Calculated properties

compound & space group & theory & Eg (HSE06+SOC) [eV] & signed inversion gap at the HSE06 level (positive if normal, negative if inverted) [eV] \\
\hline
half-Heusler TaRhSn & - & HSE06 with spin-orbit coupling & 1.45 & 1.79 \\
Sr₂Sn & Fm3̄m & HSE06 with spin-orbit coupling & 0.83 & 0.83 \\
CsCaBi & P4/nmm & HSE06 with spin-orbit coupling & 1.23 & 1.35 \\
Ra₂AuSb & Fm3̄m & HSE06 with spin-orbit coupling & 1.06 & 1.48 \\